crystal & symmetry & system & functional & result \\
\hline
hcp Er(10$\bar{1}$0) surface & - & 6.1 Å film & PBEsol & specific surface energy 0.77 J/m² \\
Ca3La2 & R-3m & - & LDA & density of states N(E) averaged over approximately E$_F$ ± 0.4 eV 1.346 states/eV per atom \\